- Fe₄CoNi₁₅ (P4/mmm): SevenNet-l3i5 (machine-learned potential) bulk elastic modulus 197 GPa